r2SCAN predicts that Ag7 Au1 In2 Sb1 (space group Cm, No. 8) has an enthalpy of formation of -0.02 eV per atom.

SCAN gives Ag3 Hf1 Rh1 Ti1 (space group P4mm, No. 99) (remark: doubtful: it includes the strain energy of another functional's geometry) an enthalpy of formation of -0.29 eV per atom.

rev-vdW-DF2 gives As1 S3 Sb3 Te3 (space group Pm, No. 6) an enthalpy of formation of -0.16 eV per atom.

PET-OMat-S (machine-learned potential) gives Al8 Co1 Ga4 La2 Pt1 (space group I4/mmm, No. 139) an enthalpy of formation of -0.60 eV per atom.